Simulation summary

Mg2Ir3PtSi4 (space group P-4m2); r2SCAN; Vzz(Mg) 1.23 ×10²¹ V/m²; Mg-site field-gradient asymmetry parameter 0.01; absolute value of the nuclear quadrupole coupling constant of magnesium 5.93 MHz; maximum magnesium nuclear quadrupole resonance (NQR) frequency 1.78 MHz